Calculated properties

## Li4MnZr2I12 (P-31m)
r2SCAN+rVV10 results
net moment: 0.00 μB per atom